a-InGaZnO (In:Ga:Zn = 5:1:6), O atom (neighbours Zn at 1.91 Å (which has 3 O), Zn at 1.97 Å (4 O), Zn at 2.03 Å (4 O), Zn at 2.07 Å (4 O); 2.57 Å from the defect) at an O vacancy holding one H (charge -1; as H on metal; the missing O was bonded to 1 In, 1 Ga and 2 Zn; nearest metals Zn at 2.0 Å, In at 2.1 Å, Zn at 2.3 Å, Ga at 2.4 Å and Zn at 2.9 Å)
functional: LAK on r2SCAN geometries
remark: such values missed their lab check; a learned potential made the glass; it may ionize in a larger cell; metals trap two of the electrons, and in HSE06 such forms are almost never as stable as charge +1; the sign means little, as η is near 1
quadrupole coupling C_Q of ¹⁷O: 1.48 MHz
field-gradient asymmetry η: 0.96